{"compound": "CuAl2(211)/SnSe(010) [Cmcm] junction", "method": "r²SCAN+rVV10", "remark": "this method failed a lab check: work of separation", "work of interfacial separation [J m⁻²]": 0.81}
{"compound": "P63/mmc Cd(0001) on P63/m Ba4Ta2O9(0001)", "method": "r²SCAN+rVV10", "remark": "this method failed a lab check: work of separation", "work of interfacial separation [J m⁻²]": 0.59}
{"compound": "CuAl2(211)/ferroelectric orthorhombic HfO2(110) junction", "method": "r²SCAN+rVV10", "remark": "this method failed a lab check: work of separation", "work of interfacial separation [J m⁻²]": 1.78}
{"compound": "cubic ZnS(110)/TbNiSb(110) junction", "method": "r²SCAN+rVV10", "work of interfacial separation [J m⁻²]": 1.05, "shortest interatomic distance across the interface [angstrom]": 2.28, "interface dipole [eV]": 1.21}
{"compound": "P42/mnm GeO2(100) on R-3 ZnPtF6(11-20)", "method": "r²SCAN+rVV10", "work of interfacial separation [J m⁻²]": 0.65, "shortest interatomic distance across the interface [angstrom]": 1.94, "interface dipole [eV]": -0.07}
{"compound": "Cu(001)/MgF2(101)", "method": "r²SCAN+rVV10", "remark": "this method failed a lab check: a work of adhesion's change between two substrates", "work of separation (WoS) [J m⁻²]": 0.51, "work of adhesion (limited to the metal's work of cohesion) [J m⁻²]": 0.51, "contact angle θ [degrees]": 138}
{"compound": "SiC(110) [F-43m]/PbTi3O7(100) junction", "method": "r²SCAN+rVV10", "work of interfacial separation [J m⁻²]": 0.91, "shortest interatomic distance across the interface [angstrom]": 1.72, "interface dipole [eV]": 1.69}
{"compound": "MgF2(100)/Xe(100) junction", "method": "r²SCAN+rVV10", "work of interfacial separation [J m⁻²]": 0.11, "shortest interatomic distance across the interface [angstrom]": 3.55, "interface dipole [eV]": 0.09}